DFT results

At the PBEsol level, the band of the torsion of OH bonded to Si (mixed with the bend of SiH bonded to two N and O; the lower in wavenumber of 2 such; one mode per cell) at the reacting site after the step Hf-O-H* + SiH(NMe2)3 → Hf-O-SiH(NMe2)2* + HNMe2 (earlier: HfCl4 binds at O-H and loses Cl as HCl, then H2O replaces the grafted group's Cl with OH, releasing HCl (three times)) on (101) surface of α-cristobalite SiO2 with 4.9 Q³ silanols/nm² (simulation cell of 1.6 nm²) (remark: not checked against measurements; the product may have lower forms; rough, from few k-points) shows an infrared intensity (per cell, summed over both in-plane directions) of 49 km/mol.